r²SCAN on r²SCAN+rVV10 geometries run on Ru(0001)-(2×2) with 0.25 ML of O in hcp sites, intact adsorbed trimethyl(pyrrolidino)silane, coverage 0.99 per nm² finished: work function with the adsorbate present = 4.06 eV
r²SCAN on r²SCAN+rVV10 geometries run on bare Ir(111), intact adsorbed Ta(NMe2)5, coverage 0.98 per nm² (remark: partly dissociated, with a bond stretched by over 18%) finished: work function with the adsorbate present = 3.49 eV
r²SCAN on r²SCAN+rVV10 geometries run on Mo(110)-(2×1) with 0.5 ML of O in threefold hollow sites, intact adsorbed hexafluoroacetylacetone (enol), coverage 0.89 per nm² (remark: at best metastable, as a reacted form is lower) finished: work function with the adsorbate present = 5.06 eV